| Formula | Symmetry | Functional | Mean atomic volume [Å³ per atom] |
|---|---|---|---|
| WSiC2 | P3m1 | GGA-PBE | 11.7 |
| ordered InSe0.5S0.5 | R3m, no. 160 | SevenNet-l3i5+D3(BJ) (machine-learned potential) | 28.3 |